Calculated properties

[r²SCAN molecular dynamics] N/Mo(110) at a coverage of 3.6 atoms/nm², recoil ejection of N from the surface, single recoil event of 7.295 eV, outermost N knocked outward at 0° to the surface normal, 3 N-Mo bonds to the substrate, 0.84 nm² supercell at 0 K: greatest force pulling the N back = 6.01 eV/Å, rise of the N at the greatest force = 0.80 Å, angle of its flight from the normal (as the N comes clear) = 1 degrees, kinetic energy of its lateral motion (as the N comes clear) = 0.00 eV, kinetic energy of the slab (as the N comes clear) = 0.17 eV, largest displacement in the slab (as the N comes clear) = 0.15 Å